Calculated properties

gas-phase reaction Ag(OMe) → Ag + OMe / a collision-limit estimate on ωB97M-V//PBE0-D3(BJ) (remark: not checked against measurements) / common logarithm of an upper bound on the high-pressure-limit rate constant in s⁻¹ at 200 °C: -3.6 / common logarithm of an upper bound on the high-pressure-limit rate constant in s⁻¹ at 300 °C: -0.3 / common logarithm of an upper bound on the high-pressure-limit rate constant in s⁻¹ at 400 °C: 2.1
gas-phase reaction MoF5I → MoF5 + I / a collision-limit estimate on ωB97M(2)//PBE0-D3(BJ) (remark: not checked against measurements) / common logarithm of an upper bound on the high-pressure-limit rate constant in s⁻¹ at 200 °C: 10.0 / common logarithm of an upper bound on the high-pressure-limit rate constant in s⁻¹ at 300 °C: 11.2 / common logarithm of an upper bound on the high-pressure-limit rate constant in s⁻¹ at 400 °C: 12.1
gas-phase reaction GaCl2 → GaCl + Cl / a collision-limit estimate on ωB97M-V//PBE0-D3(BJ) (remark: not checked against measurements) / common logarithm of an upper bound on the high-pressure-limit rate constant in s⁻¹ at 200 °C: -5.9 / common logarithm of an upper bound on the high-pressure-limit rate constant in s⁻¹ at 300 °C: -2.2 / common logarithm of an upper bound on the high-pressure-limit rate constant in s⁻¹ at 400 °C: 0.4
gas-phase reaction WF5(NMe2) → WF5 + NMe2 / a collision-limit estimate on CCSD(T)//PBE0-D3(BJ) (remark: not checked against measurements) / common logarithm of an upper bound on the high-pressure-limit rate constant in s⁻¹ at 200 °C: -14.4 / common logarithm of an upper bound on the high-pressure-limit rate constant in s⁻¹ at 300 °C: -8.4 / common logarithm of an upper bound on the high-pressure-limit rate constant in s⁻¹ at 400 °C: -4.1
gas-phase reaction SnMe3(hfac) → SnMe3 + hfac, hfac: hexafluoroacetylacetonato / a collision-limit estimate on CCSD(T)//PBE0-D3(BJ) (remark: not checked against measurements) / common logarithm of an upper bound on the high-pressure-limit rate constant in s⁻¹ at 200 °C: -19.4 / common logarithm of an upper bound on the high-pressure-limit rate constant in s⁻¹ at 300 °C: -12.5 / common logarithm of an upper bound on the high-pressure-limit rate constant in s⁻¹ at 400 °C: -7.7
gas-phase reaction TiCl3(NMe2) → TiCl2(NMe2) + Cl / a collision-limit estimate on ωB97M-V//PBE0-D3(BJ) (remark: not checked against measurements) / common logarithm of an upper bound on the high-pressure-limit rate constant in s⁻¹ at 200 °C: -25.4 / common logarithm of an upper bound on the high-pressure-limit rate constant in s⁻¹ at 300 °C: -18.1 / common logarithm of an upper bound on the high-pressure-limit rate constant in s⁻¹ at 400 °C: -12.9
gas-phase reaction [AlH2Cl]2 → 2 AlH2Cl / a collision-limit estimate on r²SCAN-D4//PBE0-D3(BJ) (remark: not checked against measurements) / common logarithm of an upper bound on the high-pressure-limit rate constant in s⁻¹ at 200 °C: 2.6 / common logarithm of an upper bound on the high-pressure-limit rate constant in s⁻¹ at 300 °C: 5.1 / common logarithm of an upper bound on the high-pressure-limit rate constant in s⁻¹ at 400 °C: 6.9
gas-phase reaction NiCl2(cod) → NiCl(cod) + Cl, cod: 1,5-cyclooctadiene / a collision-limit estimate on ωB97M(2)//PBE0-D3(BJ) (remark: not checked against measurements; far from the other functionals; a ground state's spin is unsure) / common logarithm of an upper bound on the high-pressure-limit rate constant in s⁻¹ at 200 °C: -5.0 / common logarithm of an upper bound on the high-pressure-limit rate constant in s⁻¹ at 300 °C: -1.2 / common logarithm of an upper bound on the high-pressure-limit rate constant in s⁻¹ at 400 °C: 1.4